Computed values

monoclinic KBr2 (space group C2/m), +4.5% equibiaxial strain in (100) by HSE => lowest optical phonon frequency at Γ (imaginary shown as negative) 25.27 1/cm
monoclinic Co5Ni (space group P2/m), lattice parameters set to NiCu5 values by r²SCAN => lowest optical phonon frequency at Γ (imaginary shown as negative) 116.6 1/cm
MgDyAlPb2 (space group P3m1) by PET-OMat-S (machine-learned potential) => lowest optical phonon frequency at Γ (imaginary shown as negative) 54.77 1/cm
PbGe3 (space group I-42d) by GGA-PBEsol => lowest optical phonon frequency at Γ (imaginary shown as negative) 38.58 1/cm
RbKMg2Sb2 (space group P4mm) by GGA-PBEsol => lowest optical phonon frequency at Γ (imaginary shown as negative) 68.39 1/cm
cubic InNiRhSc (space group F-43m) by r²SCAN => lowest optical phonon frequency at Γ (imaginary shown as negative) 134.3 1/cm
orthorhombic Tl3H2F (space group Immm), under an applied pressure of 1.5 GPa by r²SCAN (remark: doubtful: this method may have relaxed the cell to another structure than the given one) => lowest optical phonon frequency at Γ (imaginary shown as negative) -995.8 1/cm
tetragonal ordered SrS0.5Te0.5 (space group P4/mmm) by vdW-DF-C09 => lowest optical phonon frequency at Γ (imaginary shown as negative) 55.24 1/cm
rhombohedral ordered IrBiSe0.75S0.25 (space group R3) by HSE => lowest optical phonon frequency at Γ (imaginary shown as negative) 84.52 1/cm
tetragonal AgCuCa10 (space group I4/mmm), +2.4% equibiaxial strain in (110) by GGA-PBEsol => lowest optical phonon frequency at Γ (imaginary shown as negative) 41.58 1/cm
LiIO3 (space group P63), +1.6% biaxial strain in the (0001) plane, other dimensions held by r²SCAN => lowest optical phonon frequency at Γ (imaginary shown as negative) 81.31 1/cm
CaGa2SiN4 (space group I-42m) by GGA-PBEsol => lowest optical phonon frequency at Γ (imaginary shown as negative) 191.9 1/cm, mean clamped-ion dielectric constant 5.852, polarization-averaged long-wavelength refractive index 2.419, double refraction (ne − no) -0.045
rhombohedral AlLaF6 (space group R-3) by AM05 => lowest optical phonon frequency at Γ (imaginary shown as negative) 39.81 1/cm
chalcopyrite ZnSiN2 by PET-OMAD-S (machine-learned potential) => lowest optical phonon frequency at Γ (imaginary shown as negative) 167.6 1/cm, orientation-averaged phonon thermal conductivity at room temperature 46.23 W/m-K, basal-plane (⊥ c) lattice thermal conductivity at room temperature 45.94 W/m-K, lattice thermal conductivity parallel to c (300 K) 46.83 W/m-K, average κL at room temperature (isotopically pure) 48.67 W/m-K
orthorhombic ordered In0.8Ga0.2P0.2As0.8 (space group Imm2), -2.4% strain along [010], no Poisson relaxation by GGA-PBEsol => lowest optical phonon frequency at Γ (imaginary shown as negative) 40.88 1/cm
hexagonal LaY2Si6 (space group P6/mmm) by PET-OMat-S (machine-learned potential) => lowest optical phonon frequency at Γ (imaginary shown as negative) 81.79 1/cm